Simulation summary

Task: estimate the r²SCAN ΔSCF on HSE06 geometries result for a Si atom (bonded to 4 Si at 2.36 to 2.53 Å; 4.2 Å from the defect's centre; 7.1 Å into the Si from the interface) at interstitial H (charge -1; 8.5 Å into the Si from the interface) in a stack of SiO2/Si(111) interface (remark: atoms' shifts narrowly missed their lab check; one small model of the interface; the frozen core made Si's shifts 12% too large in test molecules).
Answer: change in the same atom's Si 2p binding energy on introducing the defect -0.77 eV

Task: estimate the HSE06 ΔSCF result for a Si atom (bonded to 3 Si at 2.31 to 2.33 Å and 1 Ge at 2.37 Å; 4.0 Å from the defect's centre; 6.0 Å into the Si0.75Ge0.25 from the Si0.75Ge0.25/SiO2 interface at the channel's upper face) at C on Si's site with added H (charge 0; spin moment 1 μB; 3.1 Å into the Si0.75Ge0.25 from the Si0.75Ge0.25/SiO2 interface at the channel's upper face) in a stack of HfO2/SiO2 on Si0.75Ge0.25(001) strained to Si (remark: atoms' shifts narrowly missed their lab check; one small model of the interface; the alloy is an ordered stand-in; the mean of any spin-split line; the frozen core made Si's shifts 12% too large in test molecules).
Answer: Si 2p CLS vs. the mean BE in the defect-free Si0.75Ge0.25 interior -0.13 eV

Q: What does r²SCAN ΔSCF on HSE06 geometries give for a Si atom (bonded to 3 N at 1.70 to 1.74 Å and 1 Br at 2.20 Å; bonded to the added Br; 2.0 Å into the amorphous Si3N4 from the interface) at a Si dangling bond (backed by three N) with added Br (charge 0; 2.6 Å into the amorphous Si3N4 from the interface) in a stack of SiO2 over Si3N4 (remark: atoms' shifts narrowly missed their lab check; one small model of the interface; the frozen core made Si's shifts 12% too large in test molecules)?
A: The change in the same atom's Si 2p binding energy on introducing the defect is 0.62 eV.

Task: estimate the HSE06 ΔSCF on r²SCAN geometries result for the fluorine-vacancy pair (FO–VO) in zirconium silicate (I4_1/amd, tetragonal) (charge +1, atom: Si with 2 O at 1.64 to 1.65 Å and 1 F at 1.78 Å, 1.3 Å from the defect) (remark: such values missed their lab check; the frozen core may make Si's shifts 10 to 20% too large).
Answer: ΔBE(Si 2p) vs. defect-free bulk -0.04 eV